Computed values

ReRbO4 (space group P21/c)
functional: DFT-r2SCAN
magnetic moment per atom: 0.00 Bohr magnetons per atom

Co2SrRbO4 (space group I-4)
functional: r²SCAN+U
highest magnetic moment on any atom: 2.79 Bohr magnetons
saturation magnetization: 0.10 T
magnetic energy difference ΔE = E_other − E_FM (lowest-energy other order): -100 meV per magnetic atom

SrPt3Si (space group P4mm)
functional: DFT-r2SCAN
magnetic moment per atom: 0.00 Bohr magnetons per atom

TaAs2S2 (space group R3m)
functional: r²SCAN+D3
volumetric mass density: 6.23 g cm⁻³
energy relative to competing phases: 23 meV per atom
density of states at the Fermi energy: 0.55 per eV per atom

GaSr3Na3P4 (space group P63mc)
functional: DFT-r2SCAN
volumetric mass density: 3.11 g cm⁻³
energy relative to competing phases: -24 meV per atom
atomization energy per atom: 3.23 eV/atom

BaAc2BeO5 (space group I4/mcm)
functional: DFT-PBEsol
remark: without LO-TO splitting
highest phonon wavenumber at q = 0 (without LO–TO splitting): 645 cm-1

ordered Rb0.5Na0.5BF4 (space group P-3)
functional: DFT-r2SCAN
magnetic moment per atom: 0.00 Bohr magnetons per atom

Li3ScF6 (space group R-3), no spin
functional: DFT-r2SCAN
volume: 10.5 A^3/atom

Hf3BaS6 (space group C2/m), wavelength: 633, thickness: 10
functional: DFT-PBEsol
redness (a*): -11
b* (yellowness/blueness): -12
metric chroma (C*): 17
fraction of incident solar radiation absorbed by a flat surface: 63 %
T_vis (daylight, 10 nm thick film): 71 %
bandwidth of hyperbolic dispersion: 1.08 eV

Cd2TeI2 (space group I-4m2)
functional: r²SCAN+rVV10
formation energy: -0.61 eV/atom

Ta3CsTe3 (space group Cmcm)
functional: r²SCAN+rVV10
magnetic moment per atom: 0.00 Bohr magnetons per atom

Ca2NaN (space group P-3m1)
functional: DFT-r2SCAN
lowest principal resistivity ρ_min at 300 K (phonon scattering only): 4.81 μΩ·cm

La2N (space group I41/amd)
functional: DFT-PBEsol
volumetric mass density: 6.75 g cm⁻³
density of states at the Fermi energy: 0.89 per eV per atom

Na2Te2 (space group Pbam)
functional: DFT-HSE06
theoretical smallest direct gap: 0.78 eV

MoLi2O3 (space group C2/m)
functional: r²SCAN+U
volumetric mass density: 4.67 g cm⁻³
energy relative to competing phases: 4 meV per atom
measured: MoLi2O3 (α, cubic, Fm-3m): density = 4.89 g/cm³ (X-ray density, X-ray diffraction)

TaTiTe4 (space group P2/m)
functional: r²SCAN+rVV10
volume: 27.4 A^3/atom